[r2SCAN+rVV10] bare Si(111) reconstructed 2×2 with adatoms and rest atoms, Si atom (in ClH2Si; bonded to 2 H and Cl, and to Si of the surface) of reacted SiH2Cl2 (split into ClH2Si (on Si) and Cl (on Si)), surface coverage 0.65 nm⁻² (remark: the real surface's full reconstruction is left out; other products may be lower): Si-H bond distance = 1.48 Å, Si-Cl bond distance = 2.07 Å, distance from Si to the surface Si atom it is bonded to = 2.35 Å, height above the topmost non-hydrogen atom of the adsorbate-free surface = 1.2 Å
[r2SCAN+rVV10 on r2SCAN geometries] interstitial Ni in amorphous GeSe, q = +1, mean over supercells (remark: not checked against measurements; a learned potential made the glass; charge or spin leaves the guest in some cells): ΔE‡ for 10 Å migration from the lowest-energy site = 1.37 eV